Computed values

We ran transition-state theory on rev-vdW-DF2//r2SCAN+rVV10 on MoO2Cl2 adsorbed on a full inhibitor layer of tris(dimethylamino)(methyl)silane (bound by SiMe(NMe2)3 + H* → SiC5H15N2* + C2H7N; 1.4 per nm²), less one molecule per cell, on amorphous SiO2 with 4.1 OH/nm² (1.45 nm² supercell, gas pressure 10 Pa) (remark: not checked against measurements; one patch of a glass that a learned potential made; the slab has a lower form; with estimated vibrations) and found that its log10 of the fractional coverage of physisorbed or chemisorbed intact molecules in equilibrium with the gas at 400 °C, not counting reactions is -9.2.